Simulation summary

LaNiRuSi2 [I-4m2]
functional: TM
DOS within ~0.2 eV of EF: 0.524 states/eV per atom

SnPt2Se6 [P-3m1], +0.5% biaxial strain in the (0001) plane
functional: rVV10
DOS within ~0.2 eV of EF: 0.191 states/eV per atom
strain energy: 0.508 meV atom⁻¹
avg. in-plane stress (+ = tension): 0.652 GPa

ThSiSe [I4/mmm], +1.5% shear strain between [110] and [001]
functional: r²SCAN-L
DOS within ~0.2 eV of EF: 0.130 states/eV per atom
strain energy: 0.980 meV atom⁻¹
tangential stress: 0.881 GPa

AlRu5 [P-62m]
functional: r2SCAN
DOS within ~0.2 eV of EF: 1.204 states/eV per atom
Drude ħω_p (rms average over x, y and z): 4.351 eV
ωp (basal plane): 4.368 eV
Drude ħω_p (c-axis component): 4.318 eV
orientationally averaged ρλ figure of merit: 8.752 10⁻¹⁶ Ω m²
product of resistivity and electron mean free path in the ab plane: 8.871 10⁻¹⁶ Ω m²